AlH2(iPr-amd) adsorbed on Cu(111), iPr-amd: N,N'-diisopropylacetamidinate by rev-vdW-DF2 (remark: some starts fell apart, so it may be short-lived) -> largest Al-H bond length inside the adsorbate 1.79 Å
AlH2(iPr-amd) adsorbed on Co(0001), iPr-amd: N,N'-diisopropylacetamidinate by rev-vdW-DF2 -> largest Al-H bond length inside the adsorbate 1.86 Å
AlH2(CH3) adsorbed on the Al/Ni-terminated NiAl(110) surface by rev-vdW-DF2 -> largest Al-H bond length inside the adsorbate 1.86 Å
AlH2(N(CH3)2) adsorbed on Al-terminated γ-TiAl(110) by rev-vdW-DF2 -> largest Al-H bond length inside the adsorbate 1.80 Å